Calculated properties

Co4NiSi10 (C2/m) by MACE-MPA-0 (machine-learned potential) => enthalpy of formation -0.48 eV/atom
K2SbNbO6 (Pmm2) by r2SCAN meta-GGA => enthalpy of formation -2.30 eV/atom
moissanite-6H (SiC), input structure in space group P63mc by DFT (PBEsol) (remark: doubtful: it includes the strain energy of another functional's geometry) => enthalpy of formation -0.26 eV/atom; vs expt.: formation enthalpy -65.2 kJ/mol (6H, 298 K)
TaMo3S8 (P-6m2) by optB88-vdW => enthalpy of formation -1.13 eV/atom
ScInO3 (I4/mcm, No. 140) by DFT-LDA => enthalpy of formation -2.42 eV/atom
CsTlIBr (P4/mmm) by DFT (PBE) => enthalpy of formation -1.27 eV/atom
ScIn2AlN4 (P4mm, No. 99) by MACE-MPA-0 (machine-learned potential) => enthalpy of formation -0.56 eV/atom
Fe2RuZn (Fm-3m) by DFT (PBEsol) => enthalpy of formation 0.20 eV/atom
Sc2AlRuO6 (R3, No. 146) by rSCAN (remark: doubtful: it includes the strain energy of another functional's geometry) => enthalpy of formation -2.95 eV/atom
ScAlN2 (Pna21, No. 33) by r2SCAN+rVV10 => enthalpy of formation -1.79 eV/atom
AlB3N2P2 (P3m1, No. 156) by rev-vdW-DF2 => enthalpy of formation -0.12 eV/atom
W2Ti2Si3Ge (Pm, No. 6) by DFT (PBE) (remark: doubtful: it includes the strain energy of another functional's geometry) => enthalpy of formation -0.23 eV/atom